Relaxed structures from a DFT study of Ca on Al's site next to Zr on Al's site in Al2O3 (R-3c)

They can include metastable forms and reference structures, such as a clean host or a free molecule. Learned potentials proposed many of the starting structures, and made any amorphous part.

A periodic cell (Al74CaO114Zr, charge -1, net moment 1 μB), relaxed in r2SCAN:
190
Lattice="4.7594 10.9914 -4.332 7.1392 -9.6175 -4.332 -11.8986 -1.3739 -4.332" pbc="T T T"
O -0.738 -1.489 -11.921
O 1.651 0.115 -11.914
O -0.908 1.373 -11.908
Al 0.004 -0.015 -11.073
Al -0.001 -2.762 -10.6
Al -2.371 1.377 -10.586
Al 2.379 1.374 -10.585
O 0.916 -4.138 -9.752
O -1.649 -2.864 -9.752
O 3.1 -2.869 -9.753
O -4.013 -1.268 -9.761
O 0.714 -1.288 -9.8
O 5.496 -1.26 -9.753
O -1.46 -0.009 -9.753
O 5.517 1.262 -9.8
O -1.656 2.87 -9.753
O 0.907 4.147 -9.8
O -1.662 5.397 -9.752
O -1.65 -5.377 -9.736
O -3.831 -4.119 -9.748
O 3.297 0.008 -9.722
O -4.005 1.264 -9.733
O 0.738 1.262 -9.722
O 3.103 2.851 -9.722
O -3.837 4.122 -9.741
Al -4.762 -5.485 -8.901
Al -0.002 -5.501 -8.9
Al -2.386 -1.386 -8.91
Al 2.352 -1.41 -8.913
Al 7.152 -1.373 -8.91
Al -4.747 2.744 -8.899
Al 4.804 2.742 -8.913
Al -0.018 2.789 -8.913
Al -2.384 6.873 -8.9
Al -4.756 -8.234 -8.41
Al 2.378 -4.158 -8.419
Al -2.377 -4.128 -8.425
Al -4.749 0 -8.423
Al -0.038 -0.028 -8.433
Al 4.802 -0.019 -8.433
Al 9.522 0.005 -8.425
Al -2.411 4.14 -8.419
Al 2.374 4.168 -8.433
Al -4.771 8.241 -8.41
O -0.927 -9.619 -7.582
O -3.106 -8.358 -7.582
O -5.495 -6.755 -7.578
O -0.737 -6.771 -7.576
O -3.301 -5.487 -7.589
O 1.452 -5.523 -7.582
O -5.491 -4.244 -7.579
O -0.731 -4.248 -7.581
O 4.028 -4.239 -7.578
O -3.11 -2.654 -7.586
O 1.654 -2.749 -7.56
O 6.416 -2.636 -7.585
O -5.615 -1.42 -7.592
O -0.958 -1.402 -7.591
O 3.847 -1.398 -7.605
O 8.612 -1.367 -7.586
O 1.523 -0.387 -7.632
O -3.112 -0.117 -7.585
O 6.451 -0.128 -7.591
O -5.466 1.497 -7.573
O -0.755 1.488 -7.605
O 4.332 1.512 -7.632
O 8.803 1.491 -7.581
O -3.306 2.752 -7.578
O 6.312 2.807 -7.56
O 1.283 2.995 -7.632
O -5.48 4.015 -7.573
O 4.046 4.031 -7.604
O 8.815 4.018 -7.582
O -0.828 4.063 -7.56
O -7.859 5.611 -7.579
O -3.129 5.625 -7.582
O 1.644 5.651 -7.591
O -5.682 6.862 -7.578
O -0.934 6.878 -7.581
O -3.116 8.144 -7.576
Ca 2.379 1.374 -6.909
Al -7.133 -6.868 -6.733
Al -2.395 -6.867 -6.741
Al 2.377 -6.877 -6.733
Al -4.745 -2.769 -6.739
Al -0.004 -2.762 -6.746
Al 4.766 -2.752 -6.742
Al 9.529 -2.724 -6.739
Al -7.1 1.401 -6.713
Al -2.387 1.369 -6.742
Al 7.152 1.378 -6.746
Al -4.766 5.501 -6.733
Al -0.011 5.505 -6.746
Al 4.758 5.504 -6.742
Al -2.37 9.628 -6.741
Al 2.391 -9.611 -6.268
Al -4.772 -5.489 -6.268
Al -0.002 -5.506 -6.254
Al 4.747 -5.488 -6.254
Al -2.395 -1.39 -6.269
Al 2.374 -1.436 -6.267
Al 7.159 -1.38 -6.269
Al -4.747 2.754 -6.254
Al -0.052 2.783 -6.267
Al 4.815 2.774 -6.267
Al -2.388 6.876 -6.254
Al 2.373 6.89 -6.269
Al 7.137 6.855 -6.254
Al -7.106 -1.379 -6.241
Al -9.532 2.779 -6.241
O 3.124 -8.13 -5.42
O 0.933 -6.872 -5.421
O 5.675 -6.86 -5.404
O -1.658 -5.602 -5.421
O 3.108 -5.609 -5.409
O 7.859 -5.591 -5.378
O -8.796 -4.021 -5.404
O -4.037 -4.011 -5.42
O 0.717 -4.034 -5.401
O 5.49 -4.02 -5.412
O -6.212 -2.753 -5.404
O -1.472 -2.762 -5.429
O 3.31 -2.792 -5.412
O -8.79 -1.489 -5.425
O -4.032 -1.493 -5.416
O 0.703 -1.523 -5.41
O 5.53 -1.526 -5.416
O 3.231 -0.101 -5.377
O -6.392 0.11 -5.378
O -1.707 0.094 -5.416
O -8.595 1.376 -5.425
O -3.848 1.376 -5.412
O 0.676 1.373 -5.377
O 5.725 1.371 -5.41
O -6.399 2.636 -5.404
O -1.693 2.65 -5.412
O 3.23 2.848 -5.377
O -4.032 4.234 -5.409
O 0.709 4.273 -5.41
O 5.521 4.262 -5.412
O -1.473 5.517 -5.401
O 3.314 5.552 -5.416
O 0.723 6.776 -5.429
O 5.495 6.765 -5.412
O 3.102 8.359 -5.416
O 0.924 9.622 -5.42
Al 4.764 -8.242 -4.568
Al -2.388 -4.111 -4.578
Al 2.369 -4.132 -4.567
Al 4.848 -0.055 -4.573
Al -9.519 0 -4.591
Al -4.75 -0.004 -4.569
Al -0.093 -0.05 -4.573
Al -2.384 4.135 -4.567
Al 2.382 4.226 -4.573
Al 4.75 8.236 -4.569
Al 2.411 -6.852 -4.087
Al -0.005 -2.758 -4.091
Al 4.752 -2.766 -4.087
Al -4.767 -2.748 -4.093
Al -7.133 1.365 -4.078
Al -2.393 1.389 -4.087
Zr 2.379 1.374 -4.074
Al -0.006 5.504 -4.091
Al 4.778 5.499 -4.087
O -0.926 -4.117 -3.253
O -3.123 -2.85 -3.254
O -5.482 -1.269 -3.257
O -0.802 -1.298 -3.26
O 1.656 5.464 -3.26
O 1.656 -5.383 -3.246
O 3.837 -4.133 -3.241
O 1.649 -2.886 -3.241
O 4.056 -1.291 -3.205
O 1.324 -0.19 -3.209
O -3.31 0.006 -3.247
O 4.261 1.242 -3.209
O -5.482 1.266 -3.246
O -0.767 1.254 -3.205
O -3.119 2.864 -3.241
O 1.552 3.069 -3.209
O -0.944 4.136 -3.241
O 3.848 4.158 -3.205
Al -2.406 -1.377 -2.407
Al 2.383 -1.423 -2.381
Al -0.045 2.768 -2.381
Al -0.022 -0.027 -1.909
O -1.659 -0.114 -1.072
O 0.725 1.486 -1.093
O 0.911 -1.39 -1.046
